{"formula": "NH₃* dissociation to NH₂* + H* on CH₂CHCH₂/Ir(111) with 1.9 CH₂CHCH₂ species/nm²", "case": "1.03 nm² of surface per periodic cell", "xc": "RPBE//rev-vdW-DF2", "activation energy from the adsorbed reactant [eV]": 1.24, "reverse activation energy relative to the separately adsorbed products [eV]": 0.87, "change in transition-state energy from the clean surface, with both energies relative to the gas [eV]": 0.20}